Computed values

Compound & Symmetry & Case & Functional & Remark & Isotropic hyperfine coupling constant a_iso for ¹¹⁵In [MHz] & b(¹¹⁵In) (A∥ = a + 2b) [MHz] \\
\hline
bixbyite In₂O₃ & Ia3̄ & Si_{In}–Zn_{In} pair, charge +1, spin 1/2, on the In site with 6 O at a mean 2.19 Å and the In site with 6 O at a mean 2.19 Å, about C1 symmetry, nucleus: In with 6 O at 2.14 to 2.41 Å, 2.19 Å from the atom with the most spin & DD-PBE0 on HSE06 geometries & a lower, rearranged state exists; the isotropic part lacks core polarization & -85.8 & 1.08 \\
InP & - & P_{In}–P_{In} pair, charge +1, spin 1/2, about C1 symmetry, nucleus: In with 4 P at 2.54 to 2.67 Å, 2.55 Å from the atom with the most spin & r2SCAN on HSE06 geometries & this charge is never the stable one; the isotropic part lacks core polarization; in a test radical the isotropic part was over 25% off the all-electron value & 178 & 10.0 \\
monoclinic InGaZnO₄ & P2/m & Li_{Zn}–Sn_{Ga} pair, Ga and Zn ordered in rows, charge +1, spin 1/2, about C1 symmetry, nucleus: In with 6 O at 2.15 to 2.24 Å, 4.61 Å from the atom with the most spin & hybrid DFT (HSE06) & the isotropic part lacks core polarization & -18.4 & 0.50 \\